crystal	space group	system	method	result	experiment
CuGeAl2Te5	P3m1	-	LDA	formation energy -0.21 eV atom⁻¹	-
barium zirconium titanium oxide (Ba2ZrTiO6)	P4/mmm	(001) in-plane biaxial strain of -2.25%	MACE-MPA-0 (machine-learned potential)	atomic volume 13.8 Å^3/atom	-
ZnSnO3 (zinc tin trioxide)	R3c	(0001) in-plane biaxial strain of -1.2%	rev-vdW-DF2	calculated Eg (direct) 1.018 eV	unstrained ZnSnO3 (R3c): band gap = 3.4 eV
MoW2 intermetallic	P-3m1	-	PBEsol	N(E) within ~0.2 eV of EF 0.492 states/eV per atom; average band velocity magnitude at EF 8.003 10⁵ m/s; isotropically averaged Drude plasma energy 7.898 eV; ab-plane unscreened plasma frequency 7.876 eV; ωp ∥ c 7.942 eV; directionally averaged resistivity–mean free path product 7.418 10⁻¹⁶ Ω m²	-